- MoAsI (space group P-6m2), at 1.5 GPa: DFT (LDA) volume per atom 20.0 Å³/atom